Compound & Case & Functional & Remark & Result \\
\hline
the reaction Si2Cl6* → SiCl2SiCl3* + Cl* on Si-terminated Mo3Si(110) precovered with 3.0 CO per nm² & 1.35 nm² cell & harmonic transition-state theory on rev-vdW-DF2 & this method missed its lab check on clean surfaces' barriers; DFT didn't follow the whole path; may be too fast, as any rise to the separated fragments isn't counted & log10 k_fwd (s⁻¹) at 200 °C 11.1; log10 k_fwd (s⁻¹) at 300 °C 11.2; log10 k_fwd (s⁻¹) at 400 °C 11.3 \\
SiH3Cl* dissociation into SiH2Cl* and H* on Si-terminated TaSi2(10-12) with 7.9 preadsorbed Br atoms per nm² & 1.53 nm² of surface per periodic cell & harmonic transition-state theory on r2SCAN+rVV10//rev-vdW-DF2 & the same calculation in rev-vdW-DF2 missed its lab check on clean surfaces' barriers; the surface itself rearranges; an adsorbed state may be short-lived; the layer has a lower arrangement that the search missed; may include a further rebuilding of the surface & log10 k_fwd (s⁻¹) at 200 °C -0.9; log10 k_fwd (s⁻¹) at 300 °C 1.1; log10 k_fwd (s⁻¹) at 400 °C 2.5 \\
reaction Ir(EtCp)(chd)* → Ir(cyclo[CH2CHCHCHCHCH])(EtCp)* + H* on Ir(111) precovered with 5.6 CO per nm² & 1.61 nm² cell, chd: 1,3-cyclohexadiene & harmonic transition-state theory on r2SCAN+rVV10//rev-vdW-DF2 & the same calculation in rev-vdW-DF2 missed its lab check on clean surfaces' barriers; may be too fast, as any rise to the separated fragments isn't counted & log10 k_fwd (s⁻¹) at 200 °C 7.0; log10 k_fwd (s⁻¹) at 300 °C 8.0; log10 k_fwd (s⁻¹) at 400 °C 8.7 \\
CH3CH(CH3)OH(ads) → CH3C(CH3)OH(ads) + H(ads) on Ru(0001) at a CH3 precoverage of 5.9 nm⁻² & 1.02 nm² of surface per periodic cell & harmonic transition-state theory on optB88-vdW//rev-vdW-DF2 & the same calculation in rev-vdW-DF2 missed its lab check on clean surfaces' barriers; may be too fast, as any rise to the separated fragments isn't counted & log10 k_fwd (s⁻¹) at 200 °C -0.2; log10 k_fwd (s⁻¹) at 300 °C 1.9; log10 k_fwd (s⁻¹) at 400 °C 3.3; log10 of the probability of reaction per impinging gas molecule at 300 °C, provided the layer does not block it -8.2 \\
dissociation of adsorbed SiH4 into SiH3* and H* on Rh(111) bearing 1.3 hexafluoroacetylacetonate per nm² & 1.57 nm² cell, hfac: hexafluoroacetylacetonate & harmonic transition-state theory on rev-vdW-DF2 & this method missed its lab check on clean surfaces' barriers; an adsorbed state may be short-lived; only a state on top of the layer, and a chemisorbed one may have been missed; it may split as it lands; no saddle, as the path falls straight to the products; further bonds break past the saddle & log10 k_fwd (s⁻¹) at 200 °C 12.8; log10 k_fwd (s⁻¹) at 300 °C 12.8; log10 k_fwd (s⁻¹) at 400 °C 12.8 \\
reaction RhCl(CO)2* → Rh(CO)2* + Cl* on Si-terminated MnP-type RhSi(011) (axes b < a < c) precovered with 7.6 Cl per nm² & 1.58 nm² of surface per periodic cell & harmonic transition-state theory on r2SCAN+rVV10//rev-vdW-DF2 & the same calculation in rev-vdW-DF2 missed its lab check on clean surfaces' barriers; the layer rearranges into a higher form than its reference, and a lower one may exist; an adsorbed state may be short-lived; may be too fast, as any rise to the separated fragments isn't counted & log10 k_fwd (s⁻¹) at 200 °C 11.6; log10 k_fwd (s⁻¹) at 300 °C 11.9; log10 k_fwd (s⁻¹) at 400 °C 12.1 \\
the reaction WO2* → WO* + O* on Si-terminated tetragonal WSi2(112) precovered with 12.1 O per nm² & 1.24 nm² cell & harmonic transition-state theory on r2SCAN+rVV10//rev-vdW-DF2 & the same calculation in rev-vdW-DF2 missed its lab check on clean surfaces' barriers; the surface itself rearranges; the layer rearranges into a higher form than its reference, and a lower one may exist; an adsorbed state may be short-lived; may include a further rebuilding of the surface; no saddle, and the path may rise further & log10 k_fwd (s⁻¹) at 200 °C -7.0; log10 k_fwd (s⁻¹) at 300 °C -3.6; log10 k_fwd (s⁻¹) at 400 °C -1.3 \\
Al(CH3)2Cl* dissociation into Al(CH3)2* and Cl* on Al-terminated Al3Ta(110) with 7.2 preadsorbed Br atoms per nm² & 1.4 nm² of surface per periodic cell & harmonic transition-state theory on r2SCAN+rVV10//rev-vdW-DF2 & the same calculation in rev-vdW-DF2 missed its lab check on clean surfaces' barriers; the surface itself rearranges; the layer rearranges into a lower form than its reference; the layer has a lower arrangement that the search missed; counts from the reactant's rearranged layer; may include a further rebuilding of the surface; may be too fast, as any rise to the separated fragments isn't counted & log10 k_fwd (s⁻¹) at 200 °C 5.6; log10 k_fwd (s⁻¹) at 300 °C 6.9; log10 k_fwd (s⁻¹) at 400 °C 7.8 \\
surface reaction CH3N(CH)CH2_ads → CH3NCH2_ads + CH_ads over Pt(111) & - & harmonic transition-state theory on rev-vdW-DF2 & this method missed its lab check on barriers & log10 k_fwd (s⁻¹) at 200 °C -0.1; log10 k_fwd (s⁻¹) at 300 °C 2.2; log10 k_fwd (s⁻¹) at 400 °C 3.8; log10(k_rev/s⁻¹) at 300 °C, per site at unit coverages 1.0 \\
elementary step MoCl4* → MoCl3* + Cl* on O-covered Mo(321) with 10.8 preadsorbed O atoms per nm² & 1.11 nm² of surface per periodic cell & harmonic transition-state theory on r2SCAN+rVV10//rev-vdW-DF2 & the same calculation in rev-vdW-DF2 missed its lab check on clean surfaces' barriers; the layer rearranges into a higher form than its reference, and a lower one may exist; it may split as it lands; may be too fast, as any rise to the separated fragments isn't counted & log10 k_fwd (s⁻¹) at 200 °C 8.5; log10 k_fwd (s⁻¹) at 300 °C 9.3; log10 k_fwd (s⁻¹) at 400 °C 9.8 \\
acac ligand loss from Al(acac)* to give Al* + acac* on Co(0001) & acac: acetylacetonate & harmonic transition-state theory on RPBE//rev-vdW-DF2 & DFT didn't follow the whole path & log10 k_fwd (s⁻¹) at 200 °C -17.2; log10 k_fwd (s⁻¹) at 300 °C -12.4; log10 k_fwd (s⁻¹) at 400 °C -8.9; log10(k_rev/s⁻¹) at 300 °C, per site at unit coverages 10.7 \\
the reaction SiH4* → SiH3* + H* on Si-terminated NiSi2(111) precovered with 5.2 CH2CHCH2 per nm² & 1.15 nm² cell & harmonic transition-state theory on optB88-vdW//rev-vdW-DF2 & the same calculation in rev-vdW-DF2 missed its lab check on clean surfaces' barriers; the surface itself rearranges; the layer has a lower arrangement that the search missed; the search may have missed a lower arrangement of the layer & log10 k_fwd (s⁻¹) at 200 °C -5.1; log10 k_fwd (s⁻¹) at 300 °C -2.5; log10 k_fwd (s⁻¹) at 400 °C -0.6; log10(k_rev/s⁻¹) at 300 °C, per site at unit coverages -3.9 \\
Al(N(CH3)2)2Cl* → Al(N(CH3)2)2* + Cl* on the Al/Ru-terminated RuAl(110) surface & - & harmonic transition-state theory on r2SCAN+rVV10//rev-vdW-DF2 & the same calculation in rev-vdW-DF2 missed its lab check on barriers; the slab's lower magnetic state isn't used & log10 k_fwd (s⁻¹) at 200 °C 9.0; log10 k_fwd (s⁻¹) at 300 °C 9.8; log10 k_fwd (s⁻¹) at 400 °C 10.2; log10(k_rev/s⁻¹) at 300 °C, per site at unit coverages 13.1; log10 of the reaction probability per incident gas molecule at 300 °C 0.0 \\
surface-bound Si(CH3)3(N(C(CH3)(NCH3))(CH3)) splitting into surface-bound Me-amd and Si(CH3)3 on Ni(111) & Me-amd: N,N'-dimethylacetamidinate & harmonic transition-state theory on optB88-vdW//rev-vdW-DF2 & the same calculation in rev-vdW-DF2 missed its lab check on barriers & log10 k_fwd (s⁻¹) at 200 °C 2.9; log10 k_fwd (s⁻¹) at 300 °C 4.7; log10 k_fwd (s⁻¹) at 400 °C 6.0; log10(k_rev/s⁻¹) at 300 °C, per site at unit coverages -2.6; log10 of the reaction probability per incident gas molecule at 300 °C -3.5 \\
dissociation of SiH3N(CH3)2* into SiH2N(CH3)2* and H* on the Si-terminated C54 TiSi2(111) surface precovered with 5.9 I atoms/nm² & 1.36 nm² of surface per periodic cell & harmonic transition-state theory on optB88-vdW//rev-vdW-DF2 & the same calculation in rev-vdW-DF2 missed its lab check on clean surfaces' barriers; an adsorbed state may be short-lived; the layer has a lower arrangement that the search missed; the saddle has no imaginary mode on a rigid slab; the surface itself rearranges; may be too fast, as any rise to the separated fragments isn't counted & log10 k_fwd (s⁻¹) at 200 °C -1.3; log10 k_fwd (s⁻¹) at 300 °C 0.6; log10 k_fwd (s⁻¹) at 400 °C 1.9 \\
CH3CH(CH3)NC(CH3)N* → CH3CH(CH3)NCCH3* + N* on Al/Cu-terminated θ-CuAl2(101) & - & harmonic transition-state theory on rev-vdW-DF2 & this method missed its lab check on barriers; the surface itself rearranges & log10 k_fwd (s⁻¹) at 200 °C 1.2; log10 k_fwd (s⁻¹) at 300 °C 3.1; log10 k_fwd (s⁻¹) at 400 °C 4.4 \\
H elimination from adsorbed SiH2I2 to adsorbed SiHI2 on Si-terminated PtSi(011) (lattice axes b < a < c) carrying 5.1 F/nm² & 1.58 nm² of surface per periodic cell & harmonic transition-state theory on r2SCAN+rVV10//rev-vdW-DF2 & the same calculation in rev-vdW-DF2 missed its lab check on clean surfaces' barriers; it may split as it lands & log10 k_fwd (s⁻¹) at 200 °C 8.1; log10 k_fwd (s⁻¹) at 300 °C 8.8; log10 k_fwd (s⁻¹) at 400 °C 9.4 \\
the reaction H2O* → OH* + H* on Al-terminated Ni2Al3(10-11) & - & harmonic transition-state theory on RPBE//rev-vdW-DF2 & - & log10 k_fwd (s⁻¹) at 200 °C 10.7; log10 k_fwd (s⁻¹) at 300 °C 10.9; log10 k_fwd (s⁻¹) at 400 °C 11.1; log10(k_rev/s⁻¹) at 300 °C, per site at unit coverages -2.0; log10 of the reaction probability per incident gas molecule at 300 °C -1.0 \\
*CH2CH → *CH2C + *H on the Hf/N-terminated HfN(100) facet & - & harmonic transition-state theory on r2SCAN+rVV10//rev-vdW-DF2 & the same calculation in rev-vdW-DF2 missed its lab check on barriers & log10 k_fwd (s⁻¹) at 200 °C 0.9; log10 k_fwd (s⁻¹) at 300 °C 2.9; log10 k_fwd (s⁻¹) at 400 °C 4.3; log10(k_rev/s⁻¹) at 300 °C, per site at unit coverages 5.1 \\
reaction Ni(PF3)4* → Ni(PF3)3* + PF3* on the Ni/Si termination of NiSi(111) precovered by PF3 at 1.9 per nm² & 1.54 nm² of surface per periodic cell & harmonic transition-state theory on rev-vdW-DF2 & this method missed its lab check on clean surfaces' barriers; may be too fast, as any rise to the separated fragments isn't counted & log10 k_fwd (s⁻¹) at 200 °C 0.6; log10 k_fwd (s⁻¹) at 300 °C 2.5; log10 k_fwd (s⁻¹) at 400 °C 3.8; log10 of the probability of reaction per impinging gas molecule at 300 °C, provided the layer does not block it -9.2 \\
dissociation of adsorbed MoO2Cl2 into adsorbed MoOCl2 and O on H-covered, Si-terminated tetragonal MoSi2(112) (7.3 H nm⁻²) & 1.24 nm² of surface per periodic cell & harmonic transition-state theory on optB88-vdW//rev-vdW-DF2 & the same calculation in rev-vdW-DF2 missed its lab check on clean surfaces' barriers; the surface itself rearranges; the layer rearranges into a higher form than its reference, and a lower one may exist; an adsorbed state may be short-lived; it may split as it lands; may be too fast, as any rise to the separated fragments isn't counted & log10 k_fwd (s⁻¹) at 200 °C 6.3; log10 k_fwd (s⁻¹) at 300 °C 7.5; log10 k_fwd (s⁻¹) at 400 °C 8.4 \\
the reaction Ni(dmap)2* → Ni(CH3N(CH3)CH2C(CH3)O)(dmap)* + H* on Al/Ni-terminated NiAl(110) precovered with 4.9 Al(CH3) per nm² & 1.64 nm² cell, dmap: 1-dimethylamino-2-propoxide & harmonic transition-state theory on optB88-vdW//rev-vdW-DF2 & the same calculation in rev-vdW-DF2 missed its lab check on clean surfaces' barriers; the layer rearranges into a higher form than its reference, and a lower one may exist; an adsorbed state may be short-lived; the barrier may be too high, as the path starts above the reactants' lowest state & log10 k_fwd (s⁻¹) at 200 °C 1.7; log10 k_fwd (s⁻¹) at 300 °C 3.9; log10 k_fwd (s⁻¹) at 400 °C 5.4 \\
reaction HCl* → Cl* + H* on Si-terminated CoSi2(111) precovered with 9.9 Cl per nm² & 1.12 nm² of surface per periodic cell & harmonic transition-state theory on RPBE//rev-vdW-DF2 & the surface itself rearranges; the layer rearranges into a lower form than its reference; the layer has a lower arrangement that the search missed; counts from the reactant's rearranged layer; may include a further rebuilding of the surface & log10 k_fwd (s⁻¹) at 200 °C -5.5; log10 k_fwd (s⁻¹) at 300 °C -2.6; log10 k_fwd (s⁻¹) at 400 °C -0.6 \\
the reaction SiBrCl* → SiBr* + Cl* on Sc/Si-terminated ScSi(010) (axes c < a < b) & - & harmonic transition-state theory on rev-vdW-DF2 & this method missed its lab check on barriers; the barrier may be far too high, as the path may not begin at the reactant's lowest pose; the saddle is mainly another motion than the bond's breaking & log10 k_fwd (s⁻¹) at 200 °C 5.8; log10 k_fwd (s⁻¹) at 300 °C 7.0; log10 k_fwd (s⁻¹) at 400 °C 7.8 \\
SiF3CH3(a) → CH3(a) + SiF3(a) at the Si-terminated Mo5Si3(110) surface & - & harmonic transition-state theory on optB88-vdW//rev-vdW-DF2 & the same calculation in rev-vdW-DF2 missed its lab check on barriers & log10 k_fwd (s⁻¹) at 200 °C -8.8; log10 k_fwd (s⁻¹) at 300 °C -5.4; log10 k_fwd (s⁻¹) at 400 °C -2.9; log10(k_rev/s⁻¹) at 300 °C, per site at unit coverages -7.0; log10 of the reaction probability per incident gas molecule at 300 °C -17.6 \\
reaction TiCpCl2* → TiCpCl* + Cl* on Si/Ti-terminated Ti5Si3(0001) & - & harmonic transition-state theory on RPBE//rev-vdW-DF2 & the program warned about an electronic state; an adsorbate's ring lies on the surface, and has nearly left its metal & log10 k_fwd (s⁻¹) at 200 °C 9.4; log10 k_fwd (s⁻¹) at 300 °C 10.0; log10 k_fwd (s⁻¹) at 400 °C 10.4 \\
reaction Ti(CH3)2(Cp)* → Ti(CH3)2* + (Cp)* on N/Ti-terminated TiN(100) & - & harmonic transition-state theory on rev-vdW-DF2 & this method missed its lab check on barriers; the saddle has no imaginary mode on a rigid slab & log10 k_fwd (s⁻¹) at 200 °C -3.1; log10 k_fwd (s⁻¹) at 300 °C -0.1; log10 k_fwd (s⁻¹) at 400 °C 2.1; log10(k_rev/s⁻¹) at 300 °C, per site at unit coverages 8.5 \\
elementary step CH3OH* → CH3* + OH* over silicon-terminated ZrSi2(021) indexed with c < a < b & - & harmonic transition-state theory on r2SCAN+rVV10//rev-vdW-DF2 & the same calculation in rev-vdW-DF2 missed its lab check on barriers; a lower path, on which other bonds change too, may exist & log10 k_fwd (s⁻¹) at 200 °C 0.0; log10 k_fwd (s⁻¹) at 300 °C 2.4; log10 k_fwd (s⁻¹) at 400 °C 4.1; log10(k_rev/s⁻¹) at 300 °C, per site at unit coverages -19.6; log10 of the reaction probability per incident gas molecule at 300 °C -7.1 \\
dissociation of CH3F* into CH3* and F* on the Si-terminated HfSi(210) surface (lattice parameters b < c < a) & - & harmonic transition-state theory on r2SCAN+rVV10//rev-vdW-DF2 & the same calculation in rev-vdW-DF2 missed its lab check on barriers; a structure isn't fully relaxed & log10 k_fwd (s⁻¹) at 200 °C 8.4; log10 k_fwd (s⁻¹) at 300 °C 9.3; log10 k_fwd (s⁻¹) at 400 °C 10.0; log10(k_rev/s⁻¹) at 300 °C, per site at unit coverages -6.3; log10 of the reaction probability per incident gas molecule at 300 °C -0.2 \\